Simulation summary

| formula | system | method | remark | result |
|---|---|---|---|---|
| amorphous ZrSiO4 | one H2O molecule, at one cell's bottleneck, in a ring of 1 Zr, 6 Si and 7 O atoms, centred 1.88 Å from the nearest atom of the undisturbed glass, closest contact H to O 1.92 Å | rev-vdW-DF2 on r2SCAN+rVV10 geometries | not checked against measurements; a learned potential made the glass; for the intact gas, which may also react with the glass; a lower path may be missing | percolation barrier for permeation through the glass, measured from the free gas 0.58 eV; energy barrier for diffusion along the easiest path through the glass (highest point minus lowest-energy site) 1.62 eV |
| As2Se3 in the amorphous state | one H2O molecule | rev-vdW-DF2 on r2SCAN+rVV10 geometries | not checked against measurements; a learned potential made the glass; in some cells one of the path's saddles is unconfirmed, so the barrier may be too low, or a lower path may be missing | overall permeation barrier along the optimal minimum-energy path (MEP) through the glass, referenced to the isolated gas species (5-cell median) 0.26 eV; diffusion energy barrier ΔE_diff (top of the easiest pathway through the glass, with the lowest-energy site as zero), median value for 5 cells 0.80 eV |
| amorphous HfAl2O5 | one H2 molecule | r2SCAN+rVV10 | not checked against measurements; a learned potential made the glass; for the intact gas, which may also react with the glass; may be too low, as a cell with no path isn't counted; in some cells one of the path's saddles is unconfirmed, so the barrier may be too low | overall permeation barrier along the optimal minimum-energy path (MEP) through the glass, referenced to the isolated gas species (4-cell median) 1.65 eV; permeation barrier including zero-point energy, from the gas phase to the top of the easiest path through the glass (median over 4 cells) 1.83 eV; diffusion energy barrier ΔE_diff (top of the easiest pathway through the glass, with the lowest-energy site as zero), median value for 4 cells 1.41 eV; diffusion barrier including zero-point energy, from the lowest-energy site to the top of the easiest path through the glass (median over 4 cells) 1.45 eV |
| MgSiO3 in the amorphous state | one Ne atom | rev-vdW-DF2 on r2SCAN+rVV10 geometries | not checked against measurements; a learned potential made the glass; in some cells counted from a lower form of the glass | overall permeation barrier along the optimal minimum-energy path (MEP) through the glass, referenced to the isolated gas species (5-cell median) 1.89 eV; diffusion energy barrier ΔE_diff (top of the easiest pathway through the glass, with the lowest-energy site as zero), median value for 5 cells 1.64 eV |